Simulation summary

HSE06 predicts that Ru$_{4}$IrPtNi$_{2}$Al$_{8}$ (Fmm2) (remark: doubtful: it includes the strain energy of another functional's geometry) has an energy of mixing from Ru2PtNiAl4 and Ru2IrNiAl4 in the Pmm2 structure of 2.837 meV/atom.